First-principles data

InGaZnO$_{4}$ in a low-density amorphous state at 5.24 g/cm³, In atom (bonded to 5 O; 3.32 Å from the defect) at interstitial H (charge -1; as H on metal; nearest metals In at 1.8 Å, Zn at 2.7 Å, Zn at 2.7 Å, Ga at 2.9 Å and Ga at 3.3 Å) by r2SCAN (remark: such values missed their lab check, which had only other elements; a learned potential made the glass; usually not the lowest form at this charge) => ¹¹⁵In quadrupolar coupling constant C_Q -190 MHz, electric field gradient asymmetry parameter 0.84